Calculated properties

HSE06+SOC run on alpha-cuprous tetrachloroaluminate, CB electrons finished: Seebeck coefficient at 900 K (doping 1e+18 per cm³) = -524 μV/K, Seebeck coefficient at 900 K (doping 1e+19 per cm³) = -328 μV/K, Seebeck coefficient at 900 K (doping 1e+20 per cm³) = -149 μV/K
HSE06+SOC run on Ba1 F5 I1 Sn2 (Pmma), valence-band holes finished: Seebeck coefficient at 900 K (doping 1e+18 per cm³) = 630 μV/K, Seebeck coefficient at 900 K (doping 1e+19 per cm³) = 432 μV/K, Seebeck coefficient at 900 K (doping 1e+20 per cm³) = 236 μV/K, Seebeck coefficient at 900 K (doping 1e+21 per cm³) = 75 μV/K
r2SCAN+SOC run on SiAsS (P-1), holes finished: Seebeck coefficient at 900 K (doping 1e+18 per cm³) = 681 μV/K, Seebeck coefficient at 900 K (doping 1e+19 per cm³) = 484 μV/K, Seebeck coefficient at 900 K (doping 1e+20 per cm³) = 288 μV/K, Seebeck coefficient at 900 K (doping 1e+21 per cm³) = 109 μV/K
r2SCAN+SOC run on Be1 Cd1 Te2 (Cm), CB electrons finished: Seebeck coefficient at 900 K (doping 1e+18 per cm³) = -690 μV/K, Seebeck coefficient at 900 K (doping 1e+19 per cm³) = -492 μV/K, Seebeck coefficient at 900 K (doping 1e+20 per cm³) = -299 μV/K, Seebeck coefficient at 900 K (doping 1e+21 per cm³) = -133 μV/K
r2SCAN+SOC run on Au1 Ba1 La1 Se1 Te2 (Cmcm), valence-band holes (remark: The undoped crystal's own electrons and holes change the coefficient by 10 μV/K or more up to 10¹⁸ per cm³ at 900 K, and the second set's often at heavier doping and lower temperature too. Those values hang on the gap, and on giving electrons and holes the same relaxation time. r2SCAN usually makes a gap too narrow. HSE06 gives these bands a gap of 1.31 eV) finished: Seebeck coefficient at 900 K (doping 1e+18 per cm³) = 595 μV/K, Seebeck coefficient at 900 K (doping 1e+19 per cm³) = 412 μV/K, Seebeck coefficient at 900 K (doping 1e+20 per cm³) = 231 μV/K, Seebeck coefficient at 900 K (doping 1e+21 per cm³) = 100 μV/K
HSE06+SOC run on ordered ZnTe₀.₂Se₀.₈ (I4̄m2), CB electrons finished: Seebeck coefficient at 900 K (doping 1e+18 per cm³) = -383 μV/K, Seebeck coefficient at 900 K (doping 1e+19 per cm³) = -196 μV/K, Seebeck coefficient at 900 K (doping 1e+20 per cm³) = -68 μV/K
r2SCAN+SOC run on Ag1 Cr2 O8 Y1 (I4̄), CB electrons (remark: The undoped crystal's own electrons and holes change the coefficient by 10 μV/K or more up to 10¹⁸ per cm³ at 900 K, and the second set's often at heavier doping and lower temperature too. Those values hang on the gap, and on giving electrons and holes the same relaxation time. r2SCAN usually makes a gap too narrow. HSE06 gives these bands a gap of 2.37 eV) finished: Seebeck coefficient at 900 K (doping 1e+18 per cm³) = -701 μV/K, Seebeck coefficient at 900 K (doping 1e+19 per cm³) = -521 μV/K, Seebeck coefficient at 900 K (doping 1e+20 per cm³) = -324 μV/K, Seebeck coefficient at 900 K (doping 1e+21 per cm³) = -138 μV/K
r2SCAN+SOC run on Al2 Ca4 O11 Si2 (C2), valence-band holes finished: Seebeck coefficient at 900 K (doping 1e+18 per cm³) = 848 μV/K, Seebeck coefficient at 900 K (doping 1e+19 per cm³) = 650 μV/K, Seebeck coefficient at 900 K (doping 1e+20 per cm³) = 451 μV/K, Seebeck coefficient at 900 K (doping 1e+21 per cm³) = 250 μV/K